Simulation summary

tungsten (space group Im-3m), Be_W at the (112) CTB | r2SCAN (remark: not checked against measurements) | segregation energy at the site closest to the fault plane (negative = bound) 0.215 eV | ΔE_seg (most favorable site near the fault, negative = segregation favored) -0.348 eV
tantalum (space group Im-3m), Ca_Ta at the (112) CTB, after a lateral shift from the ideal structure | r2SCAN (remark: not checked against measurements; the reference site may not be converged) | segregation energy at the site closest to the fault plane (negative = bound) -0.234 eV
Rh (space group Fm-3m), Ca on Rh's site at the top of the slip by 1/6[11-2] on (111) | r2SCAN (remark: not checked against measurements) | segregation energy at the site closest to the fault plane (negative = bound) -0.292 eV | change in fault energy per 1% of sites, estimated for a dilute random solid solution -18.0 mJ/m²
Si-terminated C49-TiSi2(021) with one Ti atom 4.2 Å below the surface replaced by P, axes a < c < b, P relaxes off the site | RPBE on rescaled rev-vdW-DF2 geometries (remark: the same calculation in rev-vdW-DF2 missed its lab check on pure metals; the real surface would probably be partly covered by its own adatoms; reference state: metastable, as a structure with a displaced host atom lies over 1 eV lower) | segregation energy relative to the equivalent site 4.5 Å below the surface (negative if this site is favored) -0.40 eV
copper (space group Fm-3m), Cu-site Ni at the (111) ISF | RPBE on r2SCAN geometries (remark: not checked against measurements) | segregation energy at the site closest to the fault plane (negative = bound) 0.023 eV | ΔE_seg (most favorable site near the fault, negative = segregation favored) -0.004 eV
indium nitride (space group P6_3mc), Sb solute atom at an In lattice site near the I2 SF on (0001), charge state 0 | r2SCAN (remark: not checked against measurements; the reference site may not be converged; the charge may not stay on the guest) | segregation energy at the site closest to the fault plane (negative = bound) -0.018 eV | ΔE_seg (most favorable site near the fault, negative = segregation favored) -0.123 eV | change in fault energy per 1% of sites, estimated for a dilute random solid solution -1.4 mJ/m²
aluminum nitride (space group P6_3mc), interstitial lithium at a prismatic stacking fault lying in the (11-20) plane, displacement vector 1/2[1-101], charge state +1 | HSE06 on r2SCAN geometries (remark: not checked against measurements) | E_seg at the most favorable fault site, negative for attraction to the fault -1.097 eV
Mo (space group Im-3m), Si on Mo's site at the coherent twin boundary on (112) | PBEsol on r2SCAN geometries (remark: not checked against measurements) | segregation energy at the site closest to the fault plane (negative = bound) -0.002 eV | ΔE_seg (most favorable site near the fault, negative = segregation favored) -0.157 eV